DFT results

6-atom antimony nucleus on α-cristobalite SiO2(101) bearing 4.9 single (non-geminal) silanols per nm², most stable configuration found, no reaction with the surface by PBEsol (remark: the same calculation in r2SCAN+rVV10 missed its lab check) → binding energy per atom against isolated adatoms (positive if bound) 2.57 eV, energy to detach one atom as an isolated adatom 3.13 eV, binding energy per atom against free atoms (positive if bound) 2.61 eV, energy to split into adsorbed clusters of 4 and 2 atoms 1.33 eV, energy to split into adsorbed clusters of 3 and 3 atoms 3.02 eV
gaseous methoxo(methyl)bis(methylcyclopentadienyl)zirconium (Zr(MeCp)2Me(OMe)), C atom (bonded to 3 C and Zr; one of 2 alike), isolated gas-phase molecule by r2SCAN+rVV10 → shortest bond length C-C 1.41 Å, longest bond length C-C 1.49 Å, bond length C-Zr 2.58 Å
sinoite (Si2ON2), Ce_Si center, growth conditions chosen to minimise the dopant's formation energy, chemical potentials of -3.86 eV (Ce) and -1.6 eV (Si) referenced to the elements by r2SCAN with HSE06 band edges (remark: not converged with the cell's size; an unsure finite-size correction; not checked against measurements) → formation energy with Fermi level at valence band top (charge +4) 4.11 eV, formation energy with Fermi level at valence band top (charge +3) 4.36 eV, formation energy with Fermi level at valence band top (charge -3) 20.43 eV, formation energy with Fermi level at valence band top (charge -4) 27.95 eV
antipolar orthorhombic Pbca HfO2 with a germanium cation fraction of 18.8%, no applied stress, one SQS realization with cell contents Hf26Ge6O64 by r2SCAN+rVV10 → effective coordination number of Ge 5.1, mean bond length of Ge 1.898 Å, effective coordination number of Hf 6.7, mean bond length of Hf 2.123 Å, effective coordination number of O 3.1, mean bond length of O 2.069 Å